Simulation summary

Ba1 Bi2 O6 (P-31m), V_Bi / r²SCAN with HSE06 band edges / ZPL (h⁺ capture at q = +1) 1.60 eV / E_rel (h⁺ capture at q = +1) 1.07 eV
lithium orthoantimonate (P2/c), Ni_Li, reduced coordinates (0, 0.65, 0.25), position 2e / HSE06 / (+/2+) level relative to the valence band maximum 0.78 eV / (+/2+) level's depth below the conduction band minimum 4.37 eV / (0/+) level relative to the valence band maximum 4.96 eV / (0/+) level's depth below the conduction band minimum 0.18 eV
zinc-blende Si0.5Ge0.5 (F-43m), nearest-neighbor B_Si–B_Ge pair, ordered arrangement of the alloy atoms / r²SCAN / lowest calculated energy vs. the NN pair (charge -2, separation 4.6 Å) -0.64 eV
CdZn7Se8 (F-43m), (100) surface, ending in half a plane of Zn over 4 Se / r²SCAN / calculated Eg,surf 1.68 eV
potassium molybdate (C2/m), (001) facet, O-terminated, with O and K beneath / r²SCAN / surface energy per unit area 0.25 J m-2
dehydrated dioptase (copper metasilicate), Cu and Si on each other's sites, charge: 0 / r²SCAN / swap energy ΔE_swap for two nearby atoms 4.58 eV
CaTi2F10 (C2), (100) surface, ending in 2 F over CaTi2F6 / r²SCAN / energy of occupied surface states above the valence band maximum 0.21 eV / half the trace of the surface stress tensor (tensile positive) 0.3 N/m
Mg1 Mn1 O6 Y2 (C2/m), (111) facet, O-terminated, with O and O beneath / r²SCAN+U / calculated Eg,surf 1.84 eV